Computed values

- amorphous gallium zinc oxide with an atomic Ga:Zn ratio of 1:5, Zn atom (bonded to 3 O; to 4 O without the defect; 1.43 Å from the defect) at an O vacancy with one H 2.6 Å away (charge -1; as H on metal; the missing O was bonded to 1 Ga and 2 Zn; the metals nearest to the vacant site are Zn at 1.4 Å, Zn at 1.5 Å, Zn at 1.8 Å, Ga at 2.5 Å and Zn at 2.9 Å): HSE06 on r²SCAN geometries (remark: such values missed their lab check; a learned potential made the glass; it may ionize in a larger cell; metals trap two of the electrons, and in HSE06 such forms are almost never as stable as charge +1) ⁶⁷Zn quadrupole coupling constant (C_Q) -20.2 MHz
- amorphous oxide with a metal composition of In:Ga:Zn = 4:1:1, Zn atom (bonded to 4 O; 3.16 Å from the defect) at interstitial H (charge -1; as a hydroxyl; nearest metals In at 2.6 Å, In at 2.7 Å, In at 2.8 Å, Zn at 3.2 Å and In at 3.2 Å): HSE06 on r²SCAN geometries (remark: such values missed their lab check; a learned potential made the glass; it may ionize in a larger cell; metals trap two of the electrons, and in HSE06 such forms are almost never as stable as charge +1) ⁶⁷Zn quadrupole coupling constant (C_Q) 16.8 MHz
- amorphous indium zinc oxide with an atomic In:Zn ratio of 1:2, Zn atom (bonded to 4 O; 3.50 Å from the defect) at interstitial H (charge +1; as a hydroxyl; nearest metals Zn at 2.4 Å, Zn at 2.5 Å, In at 2.7 Å, In at 2.7 Å and Zn at 3.0 Å): LAK on r²SCAN geometries (remark: such values missed their lab check; a learned potential made the glass) ⁶⁷Zn quadrupole coupling constant (C_Q) -20.3 MHz
- amorphous oxide with a metal composition of In:Ga:Zn = 3:2:1, Zn atom (bonded to 4 O at 1.92 to 1.96 Å), pristine structure from quench run 7: r²SCAN with semicore states (remark: such values missed their lab check; a learned potential made the glass) ⁶⁷Zn quadrupole coupling constant (C_Q) 8.0 MHz
- amorphous oxide with a metal composition of In:Ga:Zn = 3:1:2, Zn atom (bonded to 5 O; 3.28 Å from the defect) at an O vacancy (charge +2; the missing O was bonded to 2 In and 1 Zn; nearest metals Zn at 2.2 Å, In at 2.6 Å, In at 2.6 Å, Zn at 2.9 Å and In at 3.1 Å): DFT-r2SCAN (remark: such values missed their lab check; a learned potential made the glass) ⁶⁷Zn quadrupole coupling constant (C_Q) 12.0 MHz, η (EFG) 0.45
- amorphous oxide with a metal composition of In:Ga:Zn = 1:3:6, Zn atom (bonded to 5 O at 1.92 to 2.33 Å), pristine structure from quench run 6: r²SCAN with semicore states (remark: such values missed their lab check; a learned potential made the glass) ⁶⁷Zn quadrupole coupling constant (C_Q) -18.5 MHz
- amorphous gallium zinc oxide with an atomic Ga:Zn ratio of 1:2, Zn atom (bonded to 4 O at 1.85 to 2.08 Å), pristine structure from quench run 7: LAK on r²SCAN geometries (remark: such values missed their lab check; a learned potential made the glass) ⁶⁷Zn quadrupole coupling constant (C_Q) 30.0 MHz
- amorphous oxide with a metal composition of In:Ga:Zn = 1:1:2, Zn atom (bonded to 5 O; to 4 O without the defect; 2.41 Å from the defect) at interstitial H (charge +1; as a hydroxyl; nearest metals Zn at 2.4 Å, Zn at 2.4 Å, Zn at 2.5 Å, In at 2.7 Å and Zn at 2.8 Å): LAK on r²SCAN geometries (remark: such values missed their lab check; a learned potential made the glass; includes a lasting rearrangement of the glass) ⁶⁷Zn quadrupole coupling constant (C_Q) -9.1 MHz
- amorphous In-Zn oxide (In:Zn = 1:3), Zn atom (bonded to 4 O at 1.98 to 2.03 Å), defect-free, quenched sample 7: LAK on r²SCAN geometries (remark: such values missed their lab check; a learned potential made the glass; the sign means little, as η is near 1) ⁶⁷Zn quadrupole coupling constant (C_Q) 10.4 MHz
- amorphous oxide with a metal composition of In:Ga:Zn = 1:4:1, Zn atom (bonded to 4 O; 3.68 Å from the defect) at interstitial H (charge +1; as a hydroxyl; nearest metals Ga at 2.4 Å, Ga at 2.4 Å, Zn at 2.4 Å, Ga at 2.8 Å and Zn at 3.1 Å): DFT-r2SCAN (remark: such values missed their lab check; a learned potential made the glass) ⁶⁷Zn quadrupole coupling constant (C_Q) 28.3 MHz, η (EFG) 0.48
- amorphous gallium zinc oxide with an atomic Ga:Zn ratio of 5:1, Zn atom (bonded to 4 O; 3.21 Å from the defect) at interstitial H (charge -1; as a hydroxyl; nearest metals Ga at 2.4 Å, Ga at 2.6 Å, Zn at 2.7 Å, Ga at 3.0 Å and Ga at 3.2 Å): HSE06 on r²SCAN geometries (remark: such values missed their lab check; a learned potential made the glass; metals trap two of the electrons; includes a lasting rearrangement of the glass) ⁶⁷Zn quadrupole coupling constant (C_Q) -24.4 MHz
- amorphous oxide with a metal composition of In:Ga:Zn = 2:1:2, Zn atom (bonded to 4 O; 2.50 Å from the defect) at interstitial H (charge +1; as a hydroxyl; nearest metals Zn at 2.5 Å, Zn at 2.5 Å, Ga at 2.5 Å, In at 2.7 Å and In at 3.2 Å): DFT-r2SCAN (remark: such values missed their lab check; a learned potential made the glass) ⁶⁷Zn quadrupole coupling constant (C_Q) 19.0 MHz, η (EFG) 0.30
- amorphous oxide with a metal composition of In:Ga:Zn = 3:1:1, Zn atom (bonded to 4 O; 3.94 Å from the defect) at an O vacancy with one H 4.0 Å away (charge -1; as H on metal; the missing O was bonded to 2 In and 2 Zn; the metals nearest to the vacant site are Ga at 1.6 Å, In at 1.6 Å, Zn at 2.1 Å, Ga at 3.2 Å and Zn at 3.4 Å): HSE06 on r²SCAN geometries (remark: such values missed their lab check; a learned potential made the glass; it may ionize in a larger cell; metals trap two of the electrons, and in HSE06 such forms are almost never as stable as charge +1; the sign means little, as η is near 1) ⁶⁷Zn quadrupole coupling constant (C_Q) -13.0 MHz
- amorphous oxide with a metal composition of In:Ga:Zn = 5:1:3, Zn atom (with a share of the trapped electrons; neighbours O at 1.95, 1.99 and 2.05 Å; nearest metal In at 2.54 Å; 4.71 Å from the defect) at interstitial H (charge -1; as a hydroxyl; nearest metals Zn at 2.3 Å, In at 2.6 Å, Ga at 2.8 Å, In at 2.9 Å and Zn at 3.0 Å): DFT-r2SCAN (remark: such values missed their lab check; a learned potential made the glass; it may ionize in a larger cell; metals trap two of the electrons, and in HSE06 such forms are almost never as stable as charge +1) ⁶⁷Zn quadrupole coupling constant (C_Q) 10.2 MHz, η (EFG) 0.84
- amorphous oxide with a metal composition of In:Ga:Zn = 1:2:1, Zn atom (bonded to 5 O at 1.88 to 2.36 Å), pristine structure from quench run 7: LAK on r²SCAN geometries (remark: such values missed their lab check; a learned potential made the glass) ⁶⁷Zn quadrupole coupling constant (C_Q) -22.5 MHz
- amorphous In-Ga-Zn oxide (In:Ga:Zn = 10:1:1), Zn atom (bonded to 4 O; to 5 O without the defect; 2.51 Å from the defect) at interstitial H (charge -1; as H on metal; nearest metals In at 1.9 Å, In at 2.0 Å, Zn at 2.5 Å, In at 3.0 Å and In at 3.6 Å): LAK on r²SCAN geometries (remark: such values missed their lab check; a learned potential made the glass; usually not the lowest form at this charge) ⁶⁷Zn quadrupole coupling constant (C_Q) -23.2 MHz
- amorphous Ga-Zn oxide (Ga:Zn = 1:1), Zn atom (bonded to 5 O at 1.96 to 2.21 Å), defect-free, quenched sample 3: LAK on r²SCAN geometries (remark: such values missed their lab check; a learned potential made the glass) ⁶⁷Zn quadrupole coupling constant (C_Q) -13.2 MHz
- amorphous indium zinc oxide with an atomic In:Zn ratio of 1:1, Zn atom (bonded to 4 O; 3.96 Å from the defect) at an O vacancy holding one H (charge +1; as H on metal; the missing O was bonded to 1 In and 2 Zn; nearest metals Zn at 1.8 Å, Zn at 1.9 Å, In at 2.4 Å, In at 3.4 Å and Zn at 3.5 Å): HSE06 on r²SCAN geometries (remark: such values missed their lab check; a learned potential made the glass) ⁶⁷Zn quadrupole coupling constant (C_Q) -25.7 MHz
- amorphous oxide with a metal composition of In:Ga:Zn = 2:1:3, Zn atom (bonded to 4 O at 1.92 to 2.03 Å), pristine structure from quench run 7: r²SCAN with semicore states (remark: such values missed their lab check; a learned potential made the glass) ⁶⁷Zn quadrupole coupling constant (C_Q) 25.2 MHz
- amorphous In-Ga-Zn oxide (In:Ga:Zn = 1:1:4), Zn atom (bonded to 4 O at 1.91 to 2.08 Å), defect-free, quenched sample 5: LAK on r²SCAN geometries (remark: such values missed their lab check; a learned potential made the glass) ⁶⁷Zn quadrupole coupling constant (C_Q) 24.3 MHz
- amorphous oxide with a metal composition of In:Ga:Zn = 5:1:6, Zn atom (bonded to 4 O; 3.18 Å from the defect) at interstitial H (charge +1; as a hydroxyl; nearest metals In at 2.5 Å, In at 2.6 Å, In at 2.7 Å, Ga at 2.7 Å and Zn at 3.0 Å): DFT-r2SCAN (remark: such values missed their lab check; a learned potential made the glass) ⁶⁷Zn quadrupole coupling constant (C_Q) -18.0 MHz, η (EFG) 0.35
- amorphous Ga-Zn oxide (Ga:Zn = 2:1), Zn atom (bonded to 4 O; 3.54 Å from the defect) at interstitial H (charge +1; as a hydroxyl; nearest metals Zn at 2.3 Å, Ga at 2.4 Å, Ga at 2.9 Å, Zn at 3.0 Å and Ga at 3.1 Å): LAK on r²SCAN geometries (remark: such values missed their lab check; a learned potential made the glass; includes a lasting rearrangement of the glass) ⁶⁷Zn quadrupole coupling constant (C_Q) 39.1 MHz
- amorphous In-Zn oxide (In:Zn = 1:5), Zn atom (bonded to 5 O; to 4 O without the defect; 3.94 Å from the defect) at interstitial H (charge -1; as a hydroxyl; nearest metals Zn at 2.3 Å, Zn at 2.3 Å, Zn at 2.6 Å, In at 2.6 Å and In at 2.6 Å): DFT-r2SCAN (remark: such values missed their lab check; a learned potential made the glass; metals trap two of the electrons, and in HSE06 such forms are almost never as stable as charge +1) ⁶⁷Zn quadrupole coupling constant (C_Q) 24.4 MHz, η (EFG) 0.61
- amorphous indium zinc oxide with an atomic In:Zn ratio of 2:1, Zn atom (bonded to 4 O; 3.86 Å from the defect) at an O vacancy (charge 0; the missing O was bonded to 3 In; nearest metals In at 1.3 Å, In at 1.7 Å, In at 3.4 Å, Zn at 3.5 Å and In at 3.5 Å): HSE06 on r²SCAN geometries (remark: such values missed their lab check; a learned potential made the glass; the structure isn't a minimum in HSE06; it may ionize in a larger cell; includes a lasting rearrangement of the glass) ⁶⁷Zn quadrupole coupling constant (C_Q) 17.4 MHz